{"compound": "WMo8Pt3", "space_group": "P2/m, no. 10", "system": "neutral Pt-on-Mo antisite defect (Pt_Mo) (site 5 of 5), 24-atom simulation cell, with respect to the elemental phases", "method": "HSE", "remark": "doubtful: it includes the strain energy of another functional's geometry", "formation energy [eV]": -0.95}